Compound & Space group & System & Method & Remark & Formation enthalpy [eV] \\
\hline
KAgC$_{2}$ & P4/mmm, #123 & neutral interstitial K, 32-atom supercell, referenced to the pure elements & r2SCAN+D3(BJ) & - & -0.29 \\
MgZn$_{5}$S$_{5}$Te & P3m1, #156 & neutral missing Zn atom (site 2 of 5), 48-atom supercell, referenced to the pure elements & r2SCAN+D3(BJ)-ATM & doubtful & 3.15 \\
Ti$_{2}$V$_{5}$W$_{5}$ & P3m1, #156 & neutral W-on-Ti antisite (14-fold site), 36-atom supercell, referenced to the pure elements & GGA-PBEsol & - & -0.22 \\
Ca$_{3}$CoRhO$_{6}$ & R$\bar{3}$c, #167 & neutral Ca-on-Co antisite, 44-atom supercell, referenced to the pure elements & GGA-PBEsol & doubtful: the run may have ended in a false, metastable or unconverged electronic or spin state & -4.39 \\